| Crystal | Space group | Theory | Result |
|---|---|---|---|
| LaMg₂Ni₉ | R3̄m, No. 166 | DFT-r2SCAN | energy of antiparallel relative to parallel spins with identical cell and atomic positions 12.2 meV per magnetic atom; change in the magnetic energy difference (antiparallel minus parallel) per 1% volume increase 0.47 meV per magnetic atom; ratio of local moment magnitudes in the ferromagnetic state to those in the antiferromagnetic state 1.55; relative volume excess of the ferromagnetic state over the antiparallel spin state 0.30 % |
| LiCa4MnOs2O12 | P21/c | r2SCAN+U | energy of antiparallel relative to parallel spins with identical cell and atomic positions -31.2 meV per magnetic atom; change in the magnetic energy difference (antiparallel minus parallel) per 1% volume increase 1.06 meV per magnetic atom; relative volume excess of the ferromagnetic state over the antiparallel spin state 0.19 %; ratio of local moment magnitudes in the ferromagnetic state to those in the antiferromagnetic state 1.03 |